a-InGaZnO4 model prepared by cooling at 270 K/ps, In atom (bonded to 6 O; 3.41 Å from the defect) at an O vacancy (charge 0; the missing O was bonded to 1 In, 1 Ga and 2 Zn; nearest metals Zn at 1.7 Å, Zn at 1.7 Å, Ga at 1.7 Å, In at 2.4 Å and In at 3.4 Å) | DFT (r2SCAN) (remark: not checked against measurements; a learned potential made the glass; includes a lasting rearrangement of the glass; with the core hole its sign may differ) | initial-state In 1s binding-energy shift (relative to its element's mean in the defect-free film): 0.14 eV | initial-state In 1s binding-energy shift (relative to the same atom without the defect): 0.19 eV